Calculated properties

At the DD-PBE0 on HSE06 geometries level, B_{Si}–Mnᵢ in elemental silicon-I (charge +1, spin 5/2, about C3v symmetry, nucleus: Si with 4 Si at 2.35 to 2.36 Å, 4.84 Å from the atom with the most spin, mean of 3 alike) shows a net spin on the atom (in its Voronoi cell) of 0.028 electrons.